gaseous In(OH)3, name: trihydroxoindium / binary-encounter-Bethe (BEB) theory on G0W0 levels//ωB97X-D3(BJ) (remark: this method missed its lab check) / σ_max (total electron-impact ionization): 10.3 Å²
H2O2-mediated oxidation of the silicon model compound SiH(SiH3)2–H at the Si–H bond in aqueous solution, microsolvated by 2 additional H2O, c(etchant) = 1 mol/L, oxidation in multiple steps / DLPNO-CCSD(T)/CBS//B3LYP-D4 plus ωB97M-V/SMD solvation (remark: this method missed its lab check) / Gibbs free energy barrier at 25 °C (largest rise from the reactants or any preceding minimum): 144.2 kJ mol⁻¹ / common logarithm of the transition-state theory (TST) rate per bond per second in 1 molar etchant at 25 °C: -12.5
amorphous In-Ga mixed oxide with a molar In-to-Ga ratio of 3:1, O atom (neighbours Ga at 1.87 Å (which has 5 O), In at 2.23 Å (6 O), In at 2.27 Å (6 O), In at 2.53 Å (4 O); 2.65 Å from the defect) at an O vacancy holding one H (charge 0; as H on metal; the missing O was bonded to 2 In and 1 Ga; nearest metals In at 2.0 Å, Ga at 2.2 Å, Ga at 2.9 Å, In at 3.3 Å and In at 3.6 Å) / DFT-r2SCAN (remark: a learned potential made the glass; it may ionize in a larger cell; this form is never the stable one in HSE06) / l = 0 component of the spin population in the atom's PAW augmentation sphere: 0.009 electrons / p contribution to the atom's net spin in its projector augmented-wave (PAW) sphere: 0.040 electrons
4H-silicon carbide, substitutional La on the C site, 4H structure, La displaced from the hexagonal carbon site on relaxation, defect charge +3, 1×10²⁰ defects per cm³, excluding scattering by free carriers / PBEsol (partly with r2SCAN force constants) + T-matrix and Boltzmann transport (remark: the same calculation in r2SCAN missed its lab check on dopants that give free carriers; from a small supercell, whose images affect the defect strongly) / average phonon-defect scattering rate at 2 THz due to the mass difference only: 2.4 ns⁻¹ / average phonon-defect scattering rate at 3 THz due to the mass difference only: 23 ns⁻¹ / average phonon-defect scattering rate at 4 THz due to the mass difference only: 260 ns⁻¹ / average phonon-defect scattering rate at 6 THz due to the mass difference only: 160 ns⁻¹ / average phonon-defect scattering rate at 8 THz due to the mass difference only: 67 ns⁻¹ / average phonon-defect scattering rate at 12 THz due to the mass difference only: 85 ns⁻¹